formula  symmetry  system  method  remark  result  measured
Cu10SnGe  C2/m  at 1.5 GPa  HSE06  -  density of states N(E) averaged over approximately EF ± 0.4 eV 0.218 states/eV per atom  -
Al3AsSb2  P-3m1  -  PBEsol  -  mean atomic volume 21 Å3/atom  -
fluorite-type nickel disilicide  -  -  GFN1-xTB (tight binding)  -  lowest optical phonon frequency at Γ (imaginary shown as negative) 175.7 cm⁻¹  -
orthorhombic Al5Nb3  Fmm2  -  MACE-MPA-0 (machine-learned potential)  -  bulk modulus B 145 GPa  -
monoclinic ZrHf2C  C2/m  -  r2SCAN+SOC  -  density of states N(E) averaged over approximately EF ± 0.4 eV 0.778 states/eV per atom; E_mix (ref. Zr3C and Hf3C, both Immm) 14.56 meV per atom  -
SrMg3La2  P4/mmm  -  r2SCAN+SOC  -  ΔEf -0.1 eV atom⁻¹  -
monoclinic InAlAg2MgSr  C2/m  -  r²SCAN  -  calculated band gap 0.0 eV  -
tetragonal PbPdBaSi2  I4mm  -  optB88-vdW  -  mean atomic volume 25 Å3/atom  -
Mg4ZnSn  P4/mmm  -  LDA  -  density of states N(E) averaged over approximately EF ± 0.2 eV 0.320 states/eV per atom  -
tetragonal Sn2NiRuTa2  I-42d  -  B1WC  -  calculated band gap 0.9 eV  -
monoclinic PoTeSe4  P2/m  -  BEEF-vdW  -  mean atomic volume 32 Å3/atom  -
orthorhombic Ru4NbTi3  Pmmm  -  PBEsol  -  density of states N(E) averaged over approximately EF ± 0.2 eV 0.468 states/eV per atom; modulus of rigidity (Hill average) 108.3 GPa; isotropic Young's modulus in the Voigt–Reuss–Hill (VRH) scheme 282.4 GPa; Hill-averaged Poisson ratio 0.304; polycrystalline longitudinal sound velocity 6.471 km s⁻¹; speed of sound (shear waves, polycrystal) 3.433 km s⁻¹  -
rhombohedral SnInAlSrO6  R3  -  PBEsol  -  lowest optical phonon frequency at Γ (imaginary shown as negative) 129.3 cm⁻¹; direction-averaged optical dielectric constant 4.305; long-wavelength index of refraction (isotropic average) 2.075; ne − no -0.017  -
tetragonal InAlLi2Se4  I-4  -  r²SCAN  -  electron effective mass 0.30 mₑ  -
orthorhombic GaZn2PdBa  Imm2  at 2 GPa  r2SCAN+SOC  -  density of states N(E) averaged over approximately EF ± 0.2 eV 0.453 states/eV per atom  -
tetragonal AgLaF4  P4/mmm  -  PET-MAD-S 1.6 (machine-learned potential)  -  lowest optical phonon frequency at Γ (imaginary shown as negative) 78.32 cm⁻¹  -
KAlSnO4  I-4  -  LDA  doubtful: it relaxed to a cell whose proportions differ from the given one's by over 8%  lowest optical phonon frequency at Γ (imaginary shown as negative) 134.1 cm⁻¹  -
rhombohedral ordered PbGe0.5Si3.5  R3m  -  r2SCAN+SOC  doubtful: it includes the strain energy of another functional's geometry  ΔEf 0.3 eV atom⁻¹  -
hexagonal In2Ag  P6_3/mmc  -  HSEsol  -  calculated band gap 0.0 eV  In2Ag (C16, I4/mcm): band gap 0 eV (a metal, no gap)
orthorhombic Cu2CdO3  Pmmn  -  HSE06  -  ΔEf -0.6 eV atom⁻¹  -
ZrPdGeSi  Pmn21  -  PET-OMat-S (machine-learned potential)  without LO-TO splitting  highest-frequency Γ mode without LO–TO splitting 313 cm⁻¹  -
cubic GaAg3  Pm-3m  -0.8% biaxial strain in the (111) plane  r²SCAN  without LO-TO splitting  highest-frequency Γ mode without LO–TO splitting 168 cm⁻¹  -
tetragonal Pd2PtMg  P4/mmm  -2% biaxial strain in the (001) plane  vdW-DF-cx  without LO-TO splitting  highest-frequency Γ mode without LO–TO splitting 296 cm⁻¹  -
tetragonal ZnPt3  I4/mmm  -  rSCAN  -  density of states N(E) averaged over approximately EF ± 0.2 eV 1.092 states/eV per atom; average Fermi velocity 2.693 10⁵ m/s  -
hexagonal Al2V  P6/mmm  -  r²SCAN  -  density of states N(E) averaged over approximately EF ± 0.2 eV 0.982 states/eV per atom; average Fermi velocity 2.265 10⁵ m/s  -
kesterite-type ZnCu2GeTe4  -  +2% uniaxial strain along [100], other dimensions held  SevenNet-l3i5 (machine-learned potential)  -  strain energy 2.109 meV per atom; σ_uniaxial (tensile > 0) 1.194 GPa  -
tetragonal AlPdBaSi2  I4mm  -  HSE06  -  mean atomic volume 21 Å3/atom  -
rhombohedral In4Sr2BaO9  R32  -  SevenNet-l3i5 (machine-learned potential)  -  mean atomic volume 16 Å3/atom  -
rhombohedral ordered Sc0.625In0.375N  R-3m  -  r²SCAN  -  electron effective mass 0.64 mₑ  -
tetragonal Pd2CoCuAs2  P-4m2  -  HSE06  -  ΔEf -0.3 eV atom⁻¹  -
hexagonal KBC  P6_3/mmc  -  PET-MAD-S 1.6 (machine-learned potential)  -  modulus of rigidity (Hill average) 112.2 GPa; isotropic Young's modulus in the Voigt–Reuss–Hill (VRH) scheme 258.4 GPa; single-crystal elastic constant C11 404.3 GPa; single-crystal elastic constant C12 40.25 GPa; single-crystal elastic constant C13 -9.15 GPa; single-crystal elastic constant C33 288.1 GPa  -
orthorhombic NiPtGeSi  Pmm2  -  SevenNet-0 (machine-learned potential)  without LO-TO splitting  highest-frequency Γ mode without LO–TO splitting 400 cm⁻¹  -